Task: estimate the TASK result for an O vacancy near the interface of orthorhombic Hf0.5Zr0.5O2(100) on amorphous Al2O3 (2.1 Å into the orthorhombic Hf0.5Zr0.5O2 from interface 2, at a site bonded to 1 Hf + 2 Zr) (remark: one site in one model; shallow levels aren't counted).
Answer: favored charge state at E_F = E_V of orthorhombic Hf0.5Zr0.5O2 2 e and stable charge state (E_F at CBM of orthorhombic Hf0.5Zr0.5O2) -2 e

Task: estimate the LDA on r²SCAN+rVV10 geometries result for a free-standing (101) slab of tetragonal (P42/nmc) HfO2 with 6 cation layers (indexed on a 3.6 × 3.6 × 5.2 Å cell, with 2 H2O taken up on each face, doped with 2 N for O and 1 O vacancy per 45 Å² cell, dopants in the middle layers) (remark: not checked against measurements).
Answer: dopant solution energy referenced to NH3 (taken up) and H2O (released) 2.507 eV per N

Q: What does CCSD(T)//ωB97X-D3(BJ) give for electron-impact ion-pair formation from gas-phase ZrF4(AsH3) producing ZrF4⁻ and AsH3⁺ (remark: not checked against measurements)?
A: The thermochemical threshold E_th(0 K) is 9.43 eV.

Q: What does r2SCAN meta-GGA give for an O atom (bonded to 1 In, 1 Ga and 1 Zn; 3.16 Å from the defect) at an O vacancy (charge 0; the missing O was bonded to 4 Zn; nearest metals Zn at 1.6 Å, Zn at 1.8 Å, Zn at 1.9 Å, Zn at 2.6 Å and Ga at 3.5 Å) in a-InGaZnO (In:Ga:Zn = 1:3:6) (remark: not checked against measurements; a learned potential made the glass; with the core hole its sign may differ)?
A: The initial-state chemical shift of the O 1s binding energy from its mean in the defect-free film is 0.15 eV and the initial-state O 1s core-level binding energy shift relative to the same atom in the defect-free structure is 0.10 eV.

Task: estimate the transition-state theory on HSE06-D3(BJ)//r²SCAN+rVV10 result for the etch step (*Ge)GeH2(OH) + HF(g) → *GeH + GeH2F(OH)(g) (HF breaking the last Ge-Ge back bond) on Ge(111), with one H on each top Ge atom (1.25 nm² cell) (remark: r2SCAN+rVV10 missed its lab check on barriers).
Answer: log10 of the elementary-step rate per free surface site in s⁻¹ from the gas at p = 1 Torr and T = 25 °C -23.6, log10 of the elementary-step rate per free surface site in s⁻¹ from the gas at p = 1 Torr and T = 250 °C -12.3, log10 of the elementary-step rate per free surface site in s⁻¹ from the gas at p = 1 Torr and T = 600 °C -6.1, log10 of the rate constant in s⁻¹ for reaction from the adsorbed state at 25 °C -21.9, log10 of the rate constant in s⁻¹ for reaction from the adsorbed state at 250 °C -7.2 and log10 of the rate constant in s⁻¹ for reaction from the adsorbed state at 600 °C 0.6

Task: estimate the harmonic transition-state theory on RPBE//rev-vdW-DF2 result for the reaction Ni(CH3C(CH2)CH3)Cl* → NiCl* + CH3C(CH2)CH3* on Al-terminated NiAl(100) (remark: a bond is so stretched that an adsorbate may be little more than its pieces; the barrier may be too low, as DFT didn't follow the whole path).
Answer: log10 k_f(200 °C) in s⁻¹ 6.5, log10 k_f(300 °C) in s⁻¹ 7.7 and log10 k_f(400 °C) in s⁻¹ 8.5

Q: What does r2SCAN meta-GGA give for an O atom occupying an As lattice site neighboring an As antisite on the Ga site in ZB GaAs (charge state -1)?
A: The ⟨q_Bader⟩ over 2 As atoms at 4.0 Å from the defect centre is -0.68 e, the ⟨q_Bader⟩ over 2 As atoms at 4.1 Å from the defect centre is -0.67 e, the Bader charge of one As atom 4.2 Å from the defect center is -0.63 e, the ⟨q_Bader⟩ over 2 Ga atoms at 4.4 Å from the defect centre is 0.65 e, the ⟨q_Bader⟩ over 2 Ga atoms at 4.5 Å from the defect centre is 0.65 e and the ⟨q_Bader⟩ over 2 As atoms at 4.6 Å from the defect centre is -0.67 e.

Task: estimate the HSE06 hybrid DFT result for a Be atom occupying a Ga lattice site in monoclinic Ga2O3 (charge 0, spin 1/2, on the Ga site with 4 O at a mean 1.84 Å, about Cs symmetry, nucleus: Ga with 4 O at 1.83 to 1.87 Å, 3.36 Å from the atom with the most spin, mean of 2 alike).
Answer: ⁶⁹Ga nuclear quadrupole coupling eQV_zz/h 22.1 MHz, EFG asymmetry (V_xx − V_yy)/V_zz 0.23 and Voronoi spin population of the atom 0.000 electrons